compound; method; remark; result
isolated Cu adatom on Cu(100) with 0.25 ML of Zr substituted into the surface layer; RPBE; "not checked against measurements; a lower route may have been missed; the adatom is metastable, as it's lower once it enters or rearranges the surface; the adatom is partly embedded, or the surface buckles under it; the added element's arrangement is assumed"; "minimum activation energy for surface diffusion by hopping 0.586 eV; exchange diffusion barrier with a surface atom 0.326 eV"
single molybdenum adatom on Ru(0001) whose surface layer is a quarter Zn; RPBE; "not checked against measurements; the added element's arrangement is assumed"; minimum activation energy for surface diffusion by hopping 1.610 eV
isolated Ru adatom on one Cu layer pseudomorphic with Rh(111); r2SCAN+rVV10; "not checked against measurements; the adatom is metastable, as it's lower once it enters or rearranges the surface; it may sink or react before it hops; it's partly embedded in the top layer; functionals disagree on its spin; the slab's magnetism may be an artefact; the added element's arrangement is assumed"; "minimum activation energy for surface diffusion by hopping 0.191 eV; exchange diffusion barrier with a surface atom 0.148 eV"
Cu_1 on W(100); r2SCAN+rVV10; "this method missed its lab check on barriers; the slab's magnetism may be an artefact"; "minimum activation energy for surface diffusion by hopping 0.760 eV; ΔE_hop, second easiest direction 0.814 eV"
single molybdenum adatom on Ta(110) whose surface layer is a quarter Ag; GGA-PBEsol; "not checked against measurements; the added element's arrangement is assumed"; "minimum activation energy for surface diffusion by hopping 1.178 eV; exchange diffusion barrier with a surface atom 0.717 eV"
single copper adatom on Co(0001) whose surface layer is a quarter Cr; RPBE; "not checked against measurements; the added element's arrangement is assumed"; minimum activation energy for surface diffusion by hopping 0.304 eV
a single Ag adatom on Ag(111) under 3% of biaxial tension; r2SCAN+rVV10; not checked against measurements; minimum activation energy for surface diffusion by hopping 0.067 eV
Rh adatom on bare GaN(10-10); HSE06//r2SCAN+rVV10; the same calculation in r2SCAN+rVV10 missed its lab check on barriers; "minimum activation energy for surface diffusion by hopping 0.017 eV; ΔE_hop, second easiest direction 0.954 eV"
single Si adatom on bare Si(100), with buckled dimers (p(2×2)); r2SCAN+rVV10; "this method missed its lab check on barriers; the search for paths was incomplete; a saddle lies slightly off the traced path; probably depends on the cell's size"; "minimum activation energy for surface diffusion by hopping 0.757 eV; ΔE_hop, second easiest direction 1.232 eV"
Rh adatom on bare RuAl(110); r2SCAN+rVV10; "this method missed its lab check on barriers; the program warned about an electronic state; the slab's magnetism may be an artefact"; minimum activation energy for surface diffusion by hopping 0.558 eV
a single Cu adatom on Mo(110) with Ta in a quarter of its top layer; GGA-PBEsol; "not checked against measurements; the added element's arrangement is assumed"; minimum activation energy for surface diffusion by hopping 0.404 eV
single Mo adatom on Ir(111) with both in-plane lattice constants reduced by 3%; r2SCAN+rVV10; not checked against measurements; minimum activation energy for surface diffusion by hopping 0.465 eV
single Bi adatom on 1L-MoS2; r2SCAN+rVV10; this method missed its lab check on barriers; minimum activation energy for surface diffusion by hopping 0.024 eV
Al/β-Mo2N(001) (single adatom, clean surface); RPBE; the same calculation in r2SCAN+rVV10 missed its lab check on barriers; minimum activation energy for surface diffusion by hopping 0.766 eV
single Cu adatom on graphene under 3% of biaxial tension; GGA-PBEsol; the same calculation in r2SCAN+rVV10 missed its lab check on barriers; minimum activation energy for surface diffusion by hopping 0.029 eV
isolated copper atom adsorbed on pristine monoclinic HfO2(-111); r2SCAN+rVV10; "this method missed its lab check on barriers; the search for paths was incomplete; a lower route may have been missed"; minimum activation energy for surface diffusion by hopping 0.762 eV
Si adatom on bare TiN(100); rev-vdW-DF2; the same calculation in r2SCAN+rVV10 missed its lab check on barriers; minimum activation energy for surface diffusion by hopping 0.869 eV
Ru_1 on Nb(110); r2SCAN+rVV10; this method missed its lab check on barriers; minimum activation energy for surface diffusion by hopping 0.491 eV
adsorbed Si monomer on clean W2N(001) in the tetragonal β-Mo2N-type phase; rev-vdW-DF2; "the same calculation in r2SCAN+rVV10 missed its lab check on barriers; the surface is metastable, as it has a lower form"; minimum activation energy for surface diffusion by hopping 1.572 eV
Mn/1T-HfS2 monolayer (single adatom); GGA-PBEsol; the same calculation in r2SCAN+rVV10 missed its lab check on barriers; minimum activation energy for surface diffusion by hopping 0.859 eV
isolated Ir adatom on the clean (010) surface of NiSi (space group Pnma, shortest axis b); rev-vdW-DF2; "the same calculation in r2SCAN+rVV10 missed its lab check on barriers; the adatom is metastable, as it's lower once it enters or rearranges the surface; probably depends on the cell's size; the thin slab distorts; the surface is metastable, as it has a lower form"; "minimum activation energy for surface diffusion by hopping 1.615 eV; ΔE_hop, second easiest direction 2.832 eV"